{"compound": "NaAgCdSeS", "space_group": "P3m1, trigonal", "system": "3/3 superlattice", "method": "r2SCAN", "ΔHf [eV/atom]": -0.73}
{"compound": "LaCuHg2", "space_group": "Cmcm, orthorhombic", "method": "HISS", "D(E) averaged from about 0.4 eV below to about 0.4 eV above EF [states/eV per atom]": 0.519}